Calculated properties

r2SCAN-D4//ωB97X-D3(BJ) run on gas-phase dissociative ionization e⁻ + WCl5(NEt2) → WCl4(NEt2) + Cl⁺ + 2 e⁻ (remark: not checked against measurements) finished: reaction threshold energy from thermochemistry at 0 K = 15.54 eV
CCSD(T)//ωB97X-D3(BJ) run on the gas-phase dissociative electron attachment e⁻ + SbCl3(PMe3) → SbCl2(PMe3)⁻ + Cl (remark: not checked against measurements) finished: reaction threshold energy from thermochemistry at 0 K = 1.18 eV
CCSD(T)//ωB97X-D3(BJ) run on electron-induced loss of a singly charged chlorine cation from gas-phase MoCl4Br leaving neutral MoCl3Br and 2 free electrons (remark: not checked against measurements; some of this molecule's thresholds have a large triples correction) finished: reaction threshold energy from thermochemistry at 0 K = 14.76 eV
ωB97M-V//ωB97X-D3(BJ) run on gas-phase dissociative electron attachment e⁻ + Se(NH2)(NEt2) → Se(NH2)⁻ + NEt2 (remark: not checked against measurements) finished: reaction threshold energy from thermochemistry at 0 K = 0.57 eV
B2GP-PLYP-D3(BJ)//ωB97X-D3(BJ) run on EI fragmentation LaCl3(CO) + e⁻ → [CO]⁺ + LaCl3 + 2e⁻ (gas phase) (remark: not checked against measurements) finished: reaction threshold energy from thermochemistry at 0 K = 14.57 eV
PBE0-D3(BJ)//ωB97X-D3(BJ) run on gas-phase dissociative ionization e⁻ + Sb(tBu)Cl2 → Sb(tBu)Cl⁺ + Cl + 2 e⁻ (remark: not checked against measurements) finished: reaction threshold energy from thermochemistry at 0 K = 11.07 eV
PBE0-D3(BJ)//ωB97X-D3(BJ) run on gas-phase dissociative ionization e⁻ + LaH(NEtMe)2 → LaH(NEtMe) + NEtMe⁺ (rearranged) + 2 e⁻ (remark: not checked against measurements) finished: reaction threshold energy from thermochemistry at 0 K = 8.68 eV
r2SCAN-D4//ωB97X-D3(BJ) run on gas-phase dissociative ionization e⁻ + Hf(NMe2)3(OSiH3) → Hf(NMe2)2(OSiH3) + NMe2⁺ (rearranged) + 2 e⁻ (remark: not checked against measurements) finished: reaction threshold energy from thermochemistry at 0 K = 9.84 eV
ωB97M-V//ωB97X-D3(BJ) run on the gas-phase dissociative electron attachment e⁻ + Al(OH)(Me-amd)2 → Al(Me-amd)2⁻ (rearranged) + OH, Me-amd: N,N'-dimethylacetamidinato (remark: not checked against measurements) finished: reaction threshold energy from thermochemistry at 0 K = 5.36 eV
r2SCAN-D4//ωB97X-D3(BJ) run on gas-phase ion-pair formation e⁻ + Ta(NMe2)2 → Ta(NMe2)⁻ + NMe2⁺ (rearranged) + e⁻ (remark: not checked against measurements) finished: reaction threshold energy from thermochemistry at 0 K = 9.47 eV
r2SCAN-D4//ωB97X-D3(BJ) run on the gas-phase dissociative ionization e⁻ + Ti(GeH3)(NMe2)3 → Ti(GeH3)(NMe2)2 + NMe2⁺ (rearranged) + 2 e⁻ (remark: not checked against measurements) finished: reaction threshold energy from thermochemistry at 0 K = 9.55 eV
r2SCAN-D4//ωB97X-D3(BJ) run on the gas-phase dissociative electron attachment e⁻ + GaMe2(iPr-amd) → GaMe2⁻ + iPr-amd, iPr-amd: N,N'-diisopropylacetamidinato (remark: not checked against measurements) finished: reaction threshold energy from thermochemistry at 0 K = 3.20 eV
CCSD(T)//ωB97X-D3(BJ) run on dissociative ionization of gaseous TiCl3(O2CH) by electron impact to give TiCl3, rearranged O2CH⁺ and 2 outgoing electrons (remark: not checked against measurements; some of this molecule's thresholds have a large triples correction) finished: reaction threshold energy from thermochemistry at 0 K = 11.74 eV
ωB97M-V//ωB97X-D3(BJ) run on gas-phase dissociative electron attachment e⁻ + SbCl2(OtBu) → SbCl2⁻ + OtBu (remark: not checked against measurements; a ground state's spin is unsure) finished: reaction threshold energy from thermochemistry at 0 K = 1.21 eV
ωB97M-V//ωB97X-D3(BJ) run on gas-phase dissociative electron attachment e⁻ + Nb(O)H(OiPr)2 → NbO(OiPr)2⁻ + H (remark: not checked against measurements) finished: reaction threshold energy from thermochemistry at 0 K = 2.24 eV
CCSD(T)//ωB97X-D3(BJ) run on gas-phase dissociative ionization e⁻ + AlMe2(CH2tBu) → AlMe2 + CH2tBu⁺ (rearranged) + 2 e⁻ (remark: not checked against measurements) finished: reaction threshold energy from thermochemistry at 0 K = 10.02 eV